compound & space group & system & method & remark & result \\
\hline
rhombohedral BaPbO$_{3}$ & R3m & - & r2SCAN & - & lowest optical phonon frequency at Γ (imaginary shown as negative) 74.91 cm^-1 \\
Li2MgZnH6 & R3 & at 3 GPa & r2SCAN & - & lattice parameter a 4.758 Å; lattice constant c 12.77 Å; density ρ 2.181 g/cc; average nearest-neighbor distance 1.819 Å; minimum first-shell coordination distance d$_{min}$ of Li 1.851 Å; d$_{max}$ from Li to its first coordination shell 2.017 Å \\
monoclinic Pb$_{3}$CdTe$_{4}$ & C2/m & - & LDA & without LO-TO splitting & top zone-centre optical mode 114 cm^-1 \\
hexagonal Ag$_{3}$Al$_{5}$ & P-6m2 & - & PBEsol & - & lowest optical phonon frequency at Γ (imaginary shown as negative) 34.38 cm^-1; phonon-limited basal-plane resistivity at 300 K 9.714 uOhm cm; c-axis resistivity due to electron-phonon scattering at 300 K 12.39 uOhm cm; total EPC strength λ 0.439; mean free path of electrons at 300 K 11.43 nm \\
tetragonal HfZrAg & P4/nmm & - & HSE03 & - & calculated bandgap 0.00 eV \\
rhombohedral Li$_{4}$RaSb$_{2}$ & R-3m & +0.5% (0001) biaxial strain & HSE06 & - & calculated bandgap 1.05 eV \\
tetragonal NiAuSn & I4/mmm & uniaxial [100] strain of -1.5% & LDA & - & DOS within ~0.2 eV of E$_{F}$ 0.648 states/eV per atom; energy difference ΔE with respect to the unstrained lattice 1.240 meV per atom; uniaxial normal stress (compression negative) -1.547 GPa \\
Ti2GaSb3 & P-4m2 & on the lattice of Zr2GaSb3 & r2SCAN & - & lowest optical phonon frequency at Γ (imaginary shown as negative) 55.92 cm^-1 \\
monoclinic Cs$_{2}$Be$_{2}$BrCl$_{5}$ & Cm & - & r2SCAN & - & heat of formation -1.93 eV atom⁻¹ \\
cubic TiV$_{3}$CN$_{3}$ & Pm-3m & - & HSE06 & - & incompressibility 344 GPa \\
orthorhombic InGa$_{2}$Al$_{2}$As$_{5}$ & Imm2 & - & PBEsol & - & heat of formation -0.33 eV atom⁻¹ \\
Cs2InScS4 & P-3m1 & - & HSE06 & - & heat of formation -1.42 eV atom⁻¹ \\
tetragonal BaAl$_{2}$Zn$_{2}$ & I4/mmm & - & rev-vdW-DF2 & - & lowest optical phonon frequency at Γ (imaginary shown as negative) 99.80 cm^-1 \\
tetragonal AgIn$_{2}$SbS$_{2}$ & I-4m2 & - & r2SCAN & - & direction-averaged lattice contribution to the thermal conductivity at 300 K 1.460 W m-1 K-1; in-plane (⊥ c) lattice thermal conductivity at 300 K 1.827 W m-1 K-1; average κ$_{L}$ at 300 K (isotopically pure) 1.463 W m-1 K-1 \\
tetragonal Rb$_{2}$HfCl$_{4}$Br$_{2}$ & I4/mmm & - & PBEsol & - & mean atomic volume 30.2 A^3/atom \\
LuP2O4Cl & P4/mmm & - & PBEsol+D3 & doubtful: it includes the strain energy of another functional's geometry & heat of formation -1.76 eV atom⁻¹ \\
cubic HfRuFe4 & F-43m, #216 & - & TPSS & - & magnetic moment 1.70 μB/atom \\
trigonal AgIrS$_{2}$ & P-3m1 & - & HSE06 & - & calculated bandgap 1.36 eV \\
Hf2PtSe6 & R-3 & - & HSE06+D3(BJ) & doubtful & electron effective mass 0.78 m_e \\
tetragonal Fe$_{2}$SnGe & P4/mmm & - & HSE06 & - & calculated bandgap 0.00 eV \\
tetragonal SnSiO$_{4}$ & P-42$_{1}$m & - & PBEsol & - & lowest optical phonon frequency at Γ (imaginary shown as negative) 146.1 cm^-1 \\
TaCoGe & P4/nmm & - & r2SCAN & - & density ρ 12.39 g/cc; average nearest-neighbor distance 2.467 Å; lattice parameter a 3.675 Å; lattice constant c 6.201 Å; average of the 9 shortest interatomic distances from the Ta site 2.696 Å \\
HfPtAgCu & I-4m2 & - & PBEsol & - & heat of formation -0.42 eV atom⁻¹ \\
trigonal MgZn$_{7}$S$_{5}$Se$_{3}$ & P3m1 & - & PBEsol & - & incompressibility 70 GPa \\
tetragonal YIrSi$_{3}$ & I4mm & - & HSE06 & - & DOS within ~0.2 eV of E$_{F}$ 0.207 states/eV per atom \\
monoclinic SnPbSSe & Cm & - & r2SCAN+rVV10+SOC & - & mixing energy relative to Pb$_{2}$SSe and Sn$_{2}$SSe in the C2/m structure -2.914 meV per atom \\
tetragonal AlAsO$_{4}$ & I4$_{1}$/amd & - & vdW-DF-cx & - & electron effective mass 0.29 m_e \\
Ag2Al2SeS3 & C2 & - & r2SCAN & - & heat of formation -0.88 eV atom⁻¹ \\
tetragonal LuSi$_{2}$TaO$_{8}$ & I-4 & - & r2SCAN+rVV10 & - & calculated bandgap 3.92 eV \\
rhombohedral Rh$_{2}$PtNiAl$_{4}$ & R-3m & - & HSE06 & - & heat of formation -1.09 eV atom⁻¹ \\
trigonal TaV$_{3}$Si$_{2}$C$_{2}$ & P3m1 & - & HSE06 & - & DOS within ~0.2 eV of E$_{F}$ 0.239 states/eV per atom \\
Ba2PdAgC & P4/mmm & - & PBEsol & - & heat of formation -0.04 eV atom⁻¹ \\